We ran PET-OMat-S (machine-learned potential) on ZnCd5S2Te4 (P3m1) and found that its lowest zone-centre optic mode frequency (negative when imaginary) is 18.60 cm⁻¹.

When intermetallic PdAuAl2 (P-3m1) is calculated with MACE-MPA-0 (machine-learned potential), the lowest zone-centre optic mode frequency (negative when imaginary) is 83.94 cm⁻¹.

When PtGe2SSe2 (P3m1) is calculated with PET-MAD-S 1.6 (machine-learned potential), the lowest zone-centre optic mode frequency (negative when imaginary) is -139.8 cm⁻¹.

We ran MACE-MPA-0 (machine-learned potential) on intermetallic Y2CoIr2Pd (C2/m) (remark: not the ground state) and found that its lowest zone-centre optic mode frequency (negative when imaginary) is 62.60 cm⁻¹.

We ran MACE-MPA-0 (machine-learned potential) on sodium cadmium lead antimonide (NaCdPbSb) (F-43m) and found that its lowest zone-centre optic mode frequency (negative when imaginary) is 58.78 cm⁻¹.

We ran PBEsol on Ag2Sn5 (C2/m) and found that its lowest zone-centre optic mode frequency (negative when imaginary) is 13.54 cm⁻¹.

We ran BLYP on intermetallic Y2AuCd (Fm-3m) and found that its lowest zone-centre optic mode frequency (negative when imaginary) is 37.92 cm⁻¹.

When lanthanum copper germanide (LaCuGe) (P-6m2) (-0.75% biaxial strain in the (0001) plane) is calculated with PBEsol, the lowest zone-centre optic mode frequency (negative when imaginary) is 101.6 cm⁻¹.

We ran PET-OMAD-S (machine-learned potential) on scandium hafnium arsenide (ScHfAs) (P4/nmm) and found that its lowest zone-centre optic mode frequency (negative when imaginary) is 116.7 cm⁻¹.

When SbGa4PAs4 (R3m) is calculated with PET-MAD-S 1.6 (machine-learned potential), the lowest zone-centre optic mode frequency (negative when imaginary) is 21.91 cm⁻¹.

We ran HSE06 on CaYCo2Al (Imm2) (remark: doubtful: it relaxed to a cell whose proportions differ from the given one's by over 8%) and found that its lowest zone-centre optic mode frequency (negative when imaginary) is 115.7 cm⁻¹.

When ZnIrF6 (P-31c) is calculated with PBEsol, the lowest zone-centre optic mode frequency (negative when imaginary) is 76.13 cm⁻¹.